{"compound": "bare (1̄11) surface of monoclinic HfO₂", "system": "reaction Hf(NEtMe)4 → Hf(NEtMe)3* + NEtMe* (dissociative adsorption), A = 1.31 nm² per surface cell", "method": "r²SCAN+rVV10", "remark": "crowded by its periodic images; the saddle covers only a later part of the step", "Hf-O distance at the transition state (a bond that the reaction forms) [Å]": 1.94, "N-Hf distance at the transition state (a bond that the reaction forms) [Å]": 2.17, "Hf-N distance at the transition state (a bond that the reaction breaks) [Å]": 3.11, "lower bound on the transition state's imaginary frequency [cm-1]": 43}